DFT results

formula & symmetry & method & result \\
\hline
La3Rh4Ga2 & C2/m & r2SCAN meta-GGA & ħω_p (intraband, unscreened) 3.39 eV; lowest bare plasma energy over all polarisations 2.59 eV; lowest plasmon excitation energy 11.66 eV; solar absorptance α_s (opaque) 43 %; daylight transmission at 10 nm thickness 24 %; hyperbolic bandwidth 0.00 eV \\
K₂Hg₂Bi & Immm & r2SCAN+rVV10 & ħω_p (intraband, unscreened) 4.02 eV; lowest bare plasma energy over all polarisations 0.45 eV; lowest plasmon excitation energy 7.33 eV; solar absorptance α_s (opaque) 52 %; daylight transmission at 10 nm thickness 24 %; hyperbolic bandwidth 1.75 eV \\
Ba₂IrAuGe & P4/nmm & r2SCAN meta-GGA & ħω_p (intraband, unscreened) 1.87 eV; lowest bare plasma energy over all polarisations 1.74 eV; lowest plasmon excitation energy 10.41 eV; solar absorptance α_s (opaque) 54 %; daylight transmission at 10 nm thickness 44 %; hyperbolic bandwidth 0.00 eV \\
Ca₂RhCu₂ & Immm & r2SCAN meta-GGA & ħω_p (intraband, unscreened) 4.45 eV; lowest bare plasma energy over all polarisations 3.43 eV; lowest plasmon excitation energy 7.25 eV; localised surface plasmon Q factor (−ε_1/ε_2) for 633 nm light 0.23; solar absorptance α_s (opaque) 43 %; daylight transmission at 10 nm thickness 30 % \\
La₃Pd₂Zn₂Si₄ & Immm & r2SCAN meta-GGA & ħω_p (intraband, unscreened) 3.39 eV; lowest bare plasma energy over all polarisations 2.83 eV; lowest plasmon excitation energy 13.80 eV; solar absorptance α_s (opaque) 48 %; daylight transmission at 10 nm thickness 32 %; hyperbolic bandwidth 0.00 eV \\
RhAu₆Zn₁₂ & R3̄m & r2SCAN meta-GGA & ħω_p (intraband, unscreened) 4.75 eV; lowest bare plasma energy over all polarisations 3.68 eV; lowest plasmon excitation energy 11.36 eV; localised surface plasmon Q factor (−ε_1/ε_2) for 633 nm light 0.39; solar absorptance α_s (opaque) 30 %; daylight transmission at 10 nm thickness 16 % \\
Ag3InGa3 & P63/mmc & r2SCAN meta-GGA & ħω_p (intraband, unscreened) 6.63 eV; lowest bare plasma energy over all polarisations 6.01 eV; lowest plasmon excitation energy 10.13 eV; localised surface plasmon Q factor (−ε_1/ε_2) for 633 nm light 1.8; solar absorptance α_s (opaque) 15 %; daylight transmission at 10 nm thickness 20 % \\
La₂Zn₂Si & C2/m & r2SCAN meta-GGA & ħω_p (intraband, unscreened) 2.28 eV; lowest bare plasma energy over all polarisations 2.02 eV; lowest plasmon excitation energy 12.55 eV; solar absorptance α_s (opaque) 47 %; daylight transmission at 10 nm thickness 26 %; hyperbolic bandwidth 0.00 eV \\
Hf₂ZnP & P2₁/m & r2SCAN meta-GGA & ħω_p (intraband, unscreened) 3.70 eV; lowest bare plasma energy over all polarisations 2.40 eV; lowest plasmon excitation energy 18.67 eV; solar absorptance α_s (opaque) 49 %; daylight transmission at 10 nm thickness 27 %; hyperbolic bandwidth 0.00 eV \\
La₂PtGa₁₀ & I4/mmm & r2SCAN meta-GGA & ħω_p (intraband, unscreened) 3.46 eV; lowest bare plasma energy over all polarisations 2.39 eV; lowest plasmon excitation energy 13.83 eV; localised surface plasmon Q factor (−ε_1/ε_2) for 633 nm light 0.11; solar absorptance α_s (opaque) 37 %; daylight transmission at 10 nm thickness 16 % \\
BaCu₅AuP₂ & P4/mmm & r2SCAN meta-GGA & ħω_p (intraband, unscreened) 4.18 eV; lowest bare plasma energy over all polarisations 3.57 eV; lowest plasmon excitation energy 12.36 eV; solar absorptance α_s (opaque) 50 %; daylight transmission at 10 nm thickness 34 %; hyperbolic bandwidth 0.00 eV \\
Nb2Ga3Ge & C2/m & r2SCAN meta-GGA & ħω_p (intraband, unscreened) 3.12 eV; lowest bare plasma energy over all polarisations 2.12 eV; lowest plasmon excitation energy 17.71 eV; solar absorptance α_s (opaque) 43 %; daylight transmission at 10 nm thickness 18 %; hyperbolic bandwidth 0.00 eV \\
LaGa₂Bi & P4/mmm & r2SCAN+rVV10 & ħω_p (intraband, unscreened) 5.17 eV; lowest bare plasma energy over all polarisations 5.00 eV; lowest plasmon excitation energy 13.11 eV; localised surface plasmon Q factor (−ε_1/ε_2) for 633 nm light 0.94; solar absorptance α_s (opaque) 27 %; daylight transmission at 10 nm thickness 21 % \\
MgAu₂ & Cmcm & r2SCAN meta-GGA & ħω_p (intraband, unscreened) 7.08 eV; lowest bare plasma energy over all polarisations 6.56 eV; localised surface plasmon Q factor (−ε_1/ε_2) for 633 nm light 1.5; solar absorptance α_s (opaque) 23 %; daylight transmission at 10 nm thickness 32 %; hyperbolic bandwidth 0.00 eV \\
Sr₂Rh₃As₂ & C2/m & r2SCAN meta-GGA & ħω_p (intraband, unscreened) 3.15 eV; lowest bare plasma energy over all polarisations 0.86 eV; lowest plasmon excitation energy 14.03 eV; solar absorptance α_s (opaque) 48 %; daylight transmission at 10 nm thickness 32 %; hyperbolic bandwidth 0.00 eV \\
Ca₃PdPt₈ & R3m & r2SCAN meta-GGA & ħω_p (intraband, unscreened) 4.09 eV; localised surface plasmon Q factor (−ε_1/ε_2) for 633 nm light 0.41; solar absorptance α_s (opaque) 34 %; daylight transmission at 10 nm thickness 23 %; hyperbolic bandwidth 0.00 eV; avg. Im ε_inter for λ from 800 to 2500 nm 53 \\